We ran HSE06 on aluminum at the carbon position (2-fold site) in monoclinic CsC2N5 (space group C2/c, monoclinic) (1 in 8) (remark: doubtful: it includes the strain energy of another functional's geometry) and found that its ΔE_sub is 2.26 eV.